compound	symmetry	system	functional	result
galena (lead sulfide)	Fm-3m, No. 225	(001) surface, t_film = 5.9 Å	PET-OMat-S (machine-learned potential)	surface energy 0.1 J/m2
Bi1 Sb1 Se2 Te1	R3m, No. 160	-	PBE+D3(BJ)	formation energy -0.2 eV/atom